Calculated properties

formula; symmetry; functional; remark; site magnetic moment (max.) [μB]; net magnetization [T]; spin polarization ratio at the Fermi energy (absolute value) [%]; min(E_non-FM) − EFM [meV per magnetic atom]
orthorhombic Fe5AgSe2; Amm2, no. 38; r²SCAN+rVV10; the magnetic order is undecided; 3.22; 0.00; 0.00; 0.0
orthorhombic NiIr2O5; Cmcm, no. 63; r²SCAN+U; -; 1.66; 0.00; 0.00; -134